We ran RPBE at r2SCAN's lattice on a substitutional Si impurity at the Ga site in zinc blende gallium phosphide (space group F4̄3m) (charge +1, Td symmetry, local vibrational mode: the only one, 3-fold degenerate) and found that its harmonic mode frequency ω (64-site supercell, Brillouin zone sampled at one point) is 462 cm^-1.
We ran r²SCAN on a Si dangling bond (backed by two Si and one Ge, a centre of the Pb family) with N in place of the Si near the interface of SiO₂ on biaxially strained Si₀.₅Ge₀.₅(001) (in-plane lattice constant of Si) (0.9 angstroms inside the Si₀.₅Ge₀.₅ from interface 1) (remark: one site in one model; shallow levels aren't counted) and found that its stable charge state q for EF anywhere in the Si₀.₅Ge₀.₅ band gap is 0.00 e.
When an extra Cl atom in amorphous TiSi (mean over cells, most stable site half filled in equilibrium with ideal Cl2 gas) is calculated with PBEsol on rescaled r2SCAN geometries (remark: not checked against measurements; a site's energy may be too low, if the glass itself settled; a most stable site has a host atom moved to another place, and a lower one may have been missed; a learned potential made the glass), the log10 gas pressure (bar, 25 °C) is -9.1, the log10 gas pressure (bar, 100 °C) is -5.4 and the log10 gas pressure (bar, 400 °C) is 1.0.
When the intermediate in the aqueous cleavage of the Si-O bond of Si(CH3)(OH)2-OSiH3 (a cluster model of a low-k organosilicate) by F⁻ (4 further explicit waters, etchant at 1 mol/L, associative path; at this point: adduct) is calculated with ωB97M-V/SMD//B3LYP-D4, the Wiberg bond order between the central Si and the leaving O is 0.50, the intrinsic atomic orbital (IAO) charge on the Si center is 1.80 e, the IAO-derived partial atomic charge on the O being displaced is -1.03 e and the Wiberg bond order of the new Si–F bond is 0.44.
When B on C's site next to P on C's site in 4H-SiC (space group P63mc) (4H polytype, charge +1, spin 1/2, on the quasi-cubic site of C and the quasi-cubic site of C, about C1 symmetry, nucleus: C with 4 Si at 1.88 to 1.90 Å, 3.07 Å from the atom with the most spin) is calculated with PBEsol on HSE06 geometries, the ¹³C isotropic hyperfine parameter a_iso is 12.0 MHz, the dipolar ¹³C hyperfine coupling constant T (A∥ = a_iso + 2T) is 6.84 MHz and the ∫(ρ↑ − ρ↓) dV over the atom's Voronoi cell is 0.065 electrons.
When a complex of a substitutional In impurity at the Hf site and a substitutional Sc impurity at the Hf site in monoclinic hafnium oxide (space group P2₁/c) (charge -1, spin 1/2, about C1 symmetry, nucleus: O with 2 Hf at 2.02 to 2.09 Å and 1 In at 2.10 Å, 2.67 Å from the atom with the most spin) is calculated with HSE (remark: a lower, rearranged state exists), the a_iso(¹⁷O) is -6.66 MHz, the ¹⁷O anisotropic hfi parameter (A∥ − a)/2 is -5.18 MHz, the CQ(¹⁷O) is -2.32 MHz, the asymmetry parameter of the electric-field-gradient (EFG) tensor is 0.71, the ∫(ρ↑ − ρ↓) dV over the atom's Voronoi cell is 0.028 electrons and the local s-channel spin population (PAW-sphere projection) is 0.001 electrons.
When an O atom (bonded to 2 Ga and 1 Zn; 2.16 Å from the defect) at interstitial H (charge +1; as a hydroxyl; nearest metals Ga at 2.4 Å, Ga at 2.5 Å, Ga at 2.9 Å, Ga at 3.1 Å and Zn at 3.3 Å) in Ga-Zn-O in the amorphous phase (Ga:Zn at. ratio 5:1) is calculated with LAK on r2SCAN geometries (remark: such values missed their lab check; a learned potential made the glass), the ¹⁷O quadrupole coupling C_Q (eQV_zz/h) is -4.51 MHz.
When Ir(acac)3(ads) → Ir(CH₃C(O)CC(CH₃)O)(acac)2(ads) + H(ads) on Al-precovered Ir(111) (11.2 Al/nm²) (1.61 nm² cell, acac: acetylacetonate) is calculated with optB88-vdW//rev-vdW-DF2 (remark: the same calculation in rev-vdW-DF2 missed its lab check on clean surfaces' barriers; the surface itself rearranges; the layer rearranges into a higher form than its reference, and a lower one may exist; the search may have missed a lower arrangement of the layer), the forward activation barrier from the adsorbed reactant is 1.33 eV.
We ran rev-vdW-DF2 on the band of the antisymmetric N-C stretch of CH3 bonded to N (mixed with the rock of CH3 bonded to N; the higher in wavenumber of 2 such; 3 modes per cell) at the reacting site after the step N-H* + Hf(NMe2)4 → N-Hf(NMe2)3* + HNMe2 on amorphous Si3N4 with 4.3 NH2 and 4.3 NH per nm² (1.2 nm² cell) (remark: such values missed their lab check in r2SCAN+rVV10; one small patch, and a learned potential made the glass; the product may have lower forms) and found that its intensity-weighted average harmonic wavenumber is 1130 cm^-1.
When Sn-doped AlAs (F-43m, 6.8×10²⁰ cm⁻³, 3.12% of Al sites substituted) (periodic dopants in the neutral charge state, lattice vectors of the r2SCAN-relaxed undoped host, spin-orbit effects omitted) is calculated with r²SCAN (remark: not checked against measurements; its carriers are neither clearly free nor bound), the doped-to-undoped conduction band velocity ratio at the filling level for one electron per dopant, corrected for supercell band folding is 0.81, the spectral weight of the unfolded conduction band at the level corresponding to one electron per dopant is 67 %, the Sn contribution to the conduction band at the energy reached by filling it with one electron per dopant is 18 % and the percentage contribution of the replaced atom to the undoped conduction band, at the level it would fill to if each dopant gave one electron is 1.8 %.
When the etch step (*Ge)(*GeF)(*Si)SiF + F(g) → (*Ge)(*GeF)SiF2 + *Si• (F• breaking the Si-Si back bond) on Si₀.₅Ge₀.₅(100)-(2×1) with one F per dimer atom (bonded neighbors of one Si in the initial state: F (1.59 Å), Si (2.36 Å), Ge (2.39 Å), Ge (2.47 Å), lateral cell area 1.22 nm²) is calculated with rev-vdW-DF2//r2SCAN+rVV10 (remark: not checked against measurements; a structure isn't fully relaxed; its electronic state is in doubt; one random arrangement of the alloy), the E(product) − E(separated reactants) is -3.99 eV.
When an O atom (of a hydroxyl; neighbours Ga at 1.85 Å (which has 4 O), Zn at 2.00 Å (4 O); H at 0.974 Å; 0.97 Å from the defect) at interstitial H (charge +1; as a hydroxyl; nearest metals Ga at 2.4 Å, Zn at 2.5 Å, Ga at 3.2 Å, Ga at 3.3 Å and In at 3.4 Å) in a-InGaZnO₄ cooled at a rate of 270 × 10¹² K/s is calculated with LAK with a full core hole on r2SCAN geometries (remark: such values missed their lab check; a learned potential made the glass), the E_onset(with defect) − E_onset(without defect) for the same atom's O K-edge absorption is 2.70 eV and the E_centroid(with defect) − E_centroid(without defect) for the same atom's O K-edge absorption is 0.89 eV.
When the band of the symmetric N-C stretch of CH3 bonded to N (4 modes per cell) at the reacting site after the step Ti(NMe2)4 → Ti(NMe2)3* + NMe2* on bare Ru(0001) surface (computational cell 1.0 nm² in area) is calculated with rev-vdW-DF2 (remark: not checked against measurements; the product may have lower forms), the integrated IR absorption intensity per cell, polarised along the surface normal is 43 km/mol.
When the etch step (*Si)(*SiH)SiBr2 + HBr(g) → (*SiH)SiBr3 + *SiH (HBr breaking the Si-Si back bond; once the site has reacted with 1 HBr) on Si(110) with a monolayer of H (one on each outermost Si atom) (simulation box with 1.25 nm² in-plane area) is calculated with r2SCAN+rVV10 (remark: its k-points omit Γ, so the gap may be too wide), the HOMO level of the slab before the etch step (E_vac = 0) is -5.57 eV and the LUMO level of the slab before the etch step (E_vac = 0) is -3.58 eV.
We ran optB88-vdW//rev-vdW-DF2 on the decomposition of surface-bound SiCl₄ to surface-bound SiCl₃ and Cl on Si-terminated NiSi₂(111) bearing an Cl precoverage of 8.7 per nm² (slab area 1.15 × 10⁻¹⁴ cm² per cell) (remark: the same calculation in rev-vdW-DF2 missed its lab check on clean surfaces' barriers; the surface itself rearranges; the barrier may be too high, as the path starts above the reactants' lowest state; the layer rearranges into a higher form than its reference, and a lower one may exist; the barrier may be too low, as DFT didn't follow the whole path) and found that its forward activation barrier from the adsorbed reactant is 2.91 eV.
We ran PBEsol on HSE06 geometries on a substitutional W impurity at the Al site in wurtzite aluminum nitride (charge 0, spin 3/2, about Cs symmetry, nucleus: N with 3 Al at 1.86 to 1.88 Å and 1 W at 2.18 Å, 2.18 Å from the atom with the most spin) (remark: the ground state is unsure) and found that its isotropic hyperfine parameter A_iso of ¹⁴N is 7.70 MHz, its ¹⁴N dipolar HFCC A_dip (A∥ = A_iso + 2A_dip) is 0.56 MHz, its ¹⁴N nuclear quadrupole coupling constant is 0.30 MHz and its ∫(ρ↑ − ρ↓) dV over the atom's Voronoi cell is 0.163 electrons.